Calculated properties

Q: What does HSE06 give for CuAlSSe (Pc) (P1 order with 50% unlike pairs)?
A: The D_calc is 4.141 g cm⁻³, the average nearest-neighbour interatomic distance is 2.311 Å, the cell length a is 6.622 Å, the b lattice parameter is 7.770 Å, the c is 6.620 Å and the lattice parameter β (conventional cell) is 108.3 deg.

Q: What does PBEsol give for the calcium cerium selenide CaCe3Se4 (#65)?
A: The D_calc is 6.413 g cm⁻³, the average nearest-neighbour interatomic distance is 2.913 Å, the cell length a is 8.311 Å, the b lattice parameter is 11.72 Å, the c is 4.126 Å and the mean bond length between the Ce site and its 6 nearest neighbours is 2.939 Å.

Q: What does PBEsol give for Ca3LuNP2 (#71)?
A: The D_calc is 4.173 g cm⁻³, the average nearest-neighbour interatomic distance is 2.500 Å, the cell length a is 4.487 Å, the b lattice parameter is 4.491 Å, the c is 14.66 Å and the mean bond length between the Lu site and its 2 nearest neighbours is 2.244 Å.

Task: estimate the r2SCAN result for MnZn3S2Te2 (#166).
Answer: D_calc 5.887 g cm⁻³, average nearest-neighbour interatomic distance 2.687 Å, cell length a 3.831 Å, c 37.97 Å and mean bond length between the Zn site and its 6 nearest neighbours 2.748 Å

Task: estimate the HSE06 result for the lead calcium oxide PbCa3O4 (#221).
Answer: D_calc 5.407 g cm⁻³, average nearest-neighbour interatomic distance 2.468 Å, cell length a 4.935 Å and mean bond length between the Pb site and its 6 nearest neighbours 2.468 Å

Q: What does HSE06 give for PbMg2As2O8 (#148)?
A: The D_calc is 5.458 g cm⁻³, the average nearest-neighbour interatomic distance is 1.838 Å, the cell length a is 4.986 Å, the c is 22.62 Å and the mean bond length between the Pb site and its 12 nearest neighbours is 2.983 Å.

Q: What does PBEsol give for CuNi2Sn (P4/mmm)?
A: The D_calc is 9.700 g cm⁻³, the average nearest-neighbour interatomic distance is 2.608 Å, the cell length a is 3.775 Å, the c is 3.600 Å and the mean bond length between the Cu site and its 12 nearest neighbours is 2.628 Å.

Q: What does r²SCAN+D3(BJ) give for InBiSb2S3Te3 (Cm) (Cm order with 100% unlike pairs)?
A: The D_calc is 5.958 g cm⁻³, the average nearest-neighbour interatomic distance is 2.721 Å, the cell length a is 14.11 Å, the b lattice parameter is 8.301 Å, the c is 10.92 Å and the lattice parameter β (conventional cell) is 114.2 deg.

Task: estimate the PBEsol result for Ta3Tl2S6 (R32).
Answer: D_calc 8.240 g cm⁻³, average nearest-neighbour interatomic distance 2.579 Å, cell length a 5.768 Å, c 24.00 Å and mean bond length between the Tl site and its 9 nearest neighbours 3.193 Å

Task: estimate the PBEsol result for Cd5SnSe4Te2 (#25).
Answer: D_calc 7.013 g cm⁻³, average nearest-neighbour interatomic distance 2.876 Å, cell length a 3.650 Å, b lattice parameter 11.87 Å, c 6.841 Å and mean bond length between the Cd site and its 6 nearest neighbours 2.915 Å

Q: What does r2SCAN give for Ru2CoPt4Al (P4/mmm) (remark: not the ground state)?
A: The D_calc is 15.59 g cm⁻³, the average nearest-neighbour interatomic distance is 2.698 Å, the cell length a is 3.815 Å, the c is 7.818 Å and the mean bond length between the Al site and its 12 nearest neighbours is 2.729 Å.

Q: What does r2SCAN give for Fe5Zn (Cmmm)?
A: The D_calc is 7.983 g cm⁻³, the average nearest-neighbour interatomic distance is 2.475 Å, the cell length a is 4.027 Å, the b lattice parameter is 12.03 Å, the c is 2.959 Å and the mean bond length between the Zn site and its 14 nearest neighbours is 2.668 Å.